DFT results

According to PET-MAD-S 1.6 (machine-learned potential), the Mo$_{4}$Rh$_{5}$Zn(110) surface (P4/mmm) (3.9 Å slab) has a surface energy σ of 2.7 J m⁻².